DFT results

Calculations on tetragonal tungsten(VI) oxide (space group P4/nmm, #129) with PET-OMat-S (machine-learned potential) (remark: doubtful) yield a ΔE (vs. P-421m phase) of -0.29 meV/atom.